r2SCAN+rVV10 run on GaIn₃Se₃S in P3m1, No. 156, +1.5% (0001) biaxial strain finished: hole mass (harmonic mean over directions) = 0.206 m_e, energy relative to the unstrained cell = 3.594 meV/atom, mean in-plane stress, positive in tension = 1.363 GPa
mBJ run on orthorhombic MgSiO₃ perovskite, ε = +1.5% along [100], all other strain components zero finished: hole mass (harmonic mean over directions) = 1.711 m_e
GGA-PBE run on GaAlCO in P63mc finished: hole mass (harmonic mean over directions) = 0.510 m_e
GGA-PBEsol run on LiNbS3 in R3c finished: hole mass (harmonic mean over directions) = 0.632 m_e
GGA-PBE run on Zr₂HfPb₃O₉ in P4/mmm, No. 123 (remark: doubtful) finished: hole mass (harmonic mean over directions) = 1.764 m_e
r²SCAN run on NbTaLiAgO₆ in R3, No. 146, +2% uniaxial strain parallel to [0001] (remark: doubtful) finished: hole mass (harmonic mean over directions) = 1.824 m_e
GGA-PBE run on raspite-type WPbO₄, -0.5% uniaxial strain parallel to [100] finished: hole mass (harmonic mean over directions) = 0.772 m_e, energy relative to the unstrained cell = 0.112 meV/atom, uniaxial stress, positive in tension = -0.238 GPa
DFT-LDA run on HfSnO₃ in R-3, No. 148, +1.5% (0001) biaxial strain finished: hole mass (harmonic mean over directions) = 0.639 m_e, energy relative to the unstrained cell = 4.440 meV/atom, mean in-plane stress, positive in tension = 2.977 GPa